{"compound": "Ag3InSe2", "space_group": "R32", "method": "r2SCAN meta-GGA", "ΔHf [eV atom⁻¹]": -0.09}
{"compound": "Hf3Zr3PtNi", "space_group": "R3", "method": "r2SCAN+rVV10", "N(E) within ~0.2 eV of EF [states/eV per atom]": 1.094}
{"compound": "NiGeO3", "space_group": "R32", "method": "PBEsol+DMFT", "theoretical band gap Eg [eV]": 3.44}
{"compound": "CsRbNiH4", "space_group": "I-4m2", "method": "HSE06 hybrid DFT", "conduction-band effective mass [m_e]": 0.66}
{"compound": "Sb2Te3", "space_group": "R-3c", "system": "ε_[1-100] = +1%, uniaxial", "method": "HSE06 hybrid DFT", "strain energy per atom [meV per atom]": -4.547, "uniaxial stress (tension positive) [GPa]": -0.294}
{"compound": "Cs6BiSbS6", "space_group": "R3m", "method": "GGA-PBEsol", "ΔHf [eV atom⁻¹]": -0.94}
{"compound": "PbSrTi2O6", "space_group": "P4/mmm", "system": "pressurized to 6 GPa", "method": "r2SCAN meta-GGA", "remark": "doubtful", "conduction-band effective mass [m_e]": 0.65}
{"compound": "TiNbMo6", "space_group": "P4/mmm", "system": "[110], [001] shear strain component = +4.5%", "method": "GGA-PBEsol", "N(E) within ~0.2 eV of EF [states/eV per atom]": 0.596, "strain energy per atom [meV per atom]": 7.353, "shearing stress [GPa]": 3.314}